GGA-PBEsol run on Ti2NO (R-3m) finished: calculated density = 5.492 g/cm³, average nearest-neighbor distance = 2.083 Å, a-axis length = 2.987 Å, lattice constant c = 14.76 Å, mean distance between the titanium site and the 6 closest atoms = 2.121 Å
GGA-PBEsol run on B20 CoSi (P213), -3% biaxial strain in the (001) plane finished: lowest Γ-point phonon frequency excluding acoustic modes (imaginary reported as negative) = 204.3 cm^-1
GLLB-SC run on W2SeTe3 (P3m1), -2.4% biaxial strain in the (0001) plane finished: calculated minimum direct band gap = 1.450 eV
MACE-MPA-0 (machine-learned potential) run on SnSi3 (P-4m2), on the lattice of GeSi3 finished: arithmetic mean of the Voigt and Reuss shear moduli = 21.69 GPa, Hill-averaged Young's modulus = 61.57 GPa, single-crystal elastic constant C11 = 165.3 GPa, single-crystal elastic constant C12 = 95.95 GPa, single-crystal elastic constant C13 = 118.2 GPa, single-crystal elastic constant C33 = 151.0 GPa
GGA-PBE run on cubic niobium monocarbide, biaxially strained by +1.6% in the (001) plane finished: lowest Γ-point phonon frequency excluding acoustic modes (imaginary reported as negative) = 465.7 cm^-1
PET-OMAD-S+D3(BJ) (machine-learned potential) run on SbBiSe2Te (R3m) finished: formation energy from the elements = -0.27 eV/atom
r²SCAN run on ordered ZnS0.5Se0.5 (P-4m2) (remark: without LO-TO splitting) finished: highest phonon wavenumber at q = 0 (without LO–TO splitting) = 286 cm^-1
GGA-PBEsol run on YRu3Si2 (P6/mmm), +3% biaxial strain in the (10-10) plane finished: lattice constant c = 3.731 Å, calculated density = 7.641 g/cm³, average nearest-neighbor distance = 2.545 Å, shortest Si–neighbor distance in the first coordination shell = 2.426 Å, first-shell Si bond distance (max.) = 2.460 Å, out-of-plane strain normal to (10-10) = -2.603 %
GGA-PBEsol run on ordered W0.5Mo0.5O3 (Amm2), strained +2.4% in shear between [100] and [010] finished: energy difference ΔE with respect to the unstrained lattice = 1.549 meV atom⁻¹, shear component of the stress tensor = 1.481 GPa
vdW-DF2 run on ordered Ca0.5Sr0.5O2 (I422) finished: volume = 13.6 A^3/atom
r²SCAN run on NiCo5Fe6 (Pmmm), uniaxially strained by +1.6% along [010] finished: mean density of states in a window of roughly ±0.4 eV centred on EF = 0.548 states/eV per atom, degree of spin polarisation around EF = -52.40 %, max. atomic spin moment ms = 3.102 μ_B
GGA-PBE run on NiAs-type RhBi (P63/mmc) finished: calculated density = 11.99 g/cm³, average nearest-neighbor distance = 2.803 Å, a-axis length = 4.177 Å, lattice constant c = 5.717 Å, mean distance between the bismuth site and the 6 closest atoms = 2.803 Å [measured: density 12.65 g/cm³ (pycnometric), a = 4.089, c = 5.664 Å (NiAs type, 293 K)]
GGA-PBE run on Hg3Mg3Se5S (Cm), biaxially strained by +1.5% in the (001) plane finished: first-shell Mg bond distance (max.) = 2.645 Å, out-of-plane strain normal to (001) = -1.205 %
GGA-PBE run on wurtzite AlAs (P63mc) finished: lowest Γ-point phonon frequency excluding acoustic modes (imaginary reported as negative) = 70.77 cm^-1, average high-frequency dielectric constant = 9.488, polarization-averaged long-wavelength refractive index = 3.080 [measured: AlAs (phase not stated): electronic permittivity 8.16 (printed as refractive index squared); AlAs (zincblende, F-43m): refractive index 3.178 (298 K, at band-gap photon energy)]
GGA-PBE run on Mg3ZnO4 (R-3m), +0.5% uniaxial strain along [11-20] finished: energy difference ΔE with respect to the unstrained lattice = 0.193 meV atom⁻¹, uniaxial stress (+ tensile, − compressive) = 1.241 GPa
GGA-PBEsol run on Ge2Si4C (Cm) finished: mean density of states in a window of roughly ±0.4 eV centred on EF = 0.072 states/eV per atom